First-principles data

[PBE0-D3(BJ)//ωB97X-D3(BJ)] removal of one fluorine atom from an isolated SiF2I2 molecule to leave SiFI2 (remark: not checked against measurements): D_0 = 6.17 eV
[ωB97M-V//ωB97X-D3(BJ)] gas-phase dissociation SeCl(NHMe) → Se(NHMe) + Cl (remark: not checked against measurements): D_0 = 2.57 eV
[CCSD(T)//ωB97X-D3(BJ)] gas-phase Ta(SH)2 fragmentation yielding Ta(SH) and SH (remark: not checked against measurements; a ground state's spin is unsure): D_0 = 3.98 eV
[ωB97M-V//ωB97X-D3(BJ)] the gas-phase dissociation AlMeEt → AlMe + C2H5 (remark: not checked against measurements): D_0 = 1.52 eV